Simulation summary

When Sn$_{3}$AlBa$_{4}$ in #25 (biaxially strained by +3.6% in the (001) plane) is calculated with PBE, the electronic DOS in a window of about ±0.2 eV centered on the Fermi energy is 0.545 states/eV per atom, the E$_{strained}$ − E$_{unstrained}$ is 16.30 meV/atom and the average in-plane stress (tensile positive) is 1.803 GPa.
We ran TPSS on tungsten mononitride in #12 and found that its electronic DOS in a window of about ±0.2 eV centered on the Fermi energy is 0.171 states/eV per atom and its mean Fermi velocity ⟨v$_{F}$⟩ is 3.981 10⁵ m/s.
When dicobalt carbide in #58 (sheared by +1.5% between the [001] and [010] axes) is calculated with PET-MAD-S 1.6 (machine-learned potential), the E$_{strained}$ − E$_{unstrained}$ is 0.608 meV/atom and the shear component of the stress tensor is 1.453 GPa.
We ran PET-OMat-S (machine-learned potential) on GaSc$_{5}$N$_{6}$ in #12 and found that its V/N is 11.3 Å³ per atom.
When a sheet of MoTe2 (-0.5% biaxial strain in its plane) is calculated with HSE06, the conduction band minimum below the vacuum level is 3.49 eV.
When ordered Mg$_{0.5}$Zn$_{0.5}$O in #156 (10 GPa) is calculated with PBE+D3, the V/N is 11.4 Å³ per atom.
When WReS2Se2 in P3m1 is calculated with rVV10 (remark: doubtful: it includes the strain energy of another functional's geometry), the heat of formation is -0.39 eV/atom.
We ran GFN1-xTB (tight binding) on Al$_{6}$GaAs$_{6}$Sb in #160 (biaxially strained by -0.5% in the (0001) plane) and found that its E$_{strained}$ − E$_{unstrained}$ is 0.442 meV/atom and its average in-plane stress (tensile positive) is -0.634 GPa.
We ran r²SCAN on ordered HgS$_{0.2}$Se$_{0.8}$ in #160 and found that its calculated energy band gap is 0.00 eV.
We ran MACE-MPA-0 (machine-learned potential) on RuZrSr$_{2}$O$_{6}$ in #87 (under uniaxial strain of +1% in the [001] direction) and found that its V/N is 13.5 Å³ per atom.
We ran LAK on AlGa$_{2}$LuO$_{6}$ in #8 (remark: doubtful: it includes the strain energy of another functional's geometry) and found that its heat of formation is -2.91 eV/atom.
When MgHg2ZnTe4 in Pmm2 is calculated with MACE-MPA-0 (machine-learned potential), the bulk modulus K is 36 GPa.